Computed values

BeMgSb4Sn2 (I-42m) / PET-OMat-S+D3(BJ) (machine-learned potential) (remark: without LO-TO splitting) / top optical phonon 492 cm-1
La3MgO (Pm-3m) / SevenNet-l3i5 (machine-learned potential) / bulk modulus 56 GPa
Be2LiNaSb2 (P-3m1), +1.2% uniaxial strain along [11-20] / DD-RSH-CAM / calculated smallest direct gap 2.018 eV
Cu4Zn5 (I4/mmm), at 4 GPa / PBEsol / density of states within about 0.2 eV of the Fermi level 0.216 states/eV per atom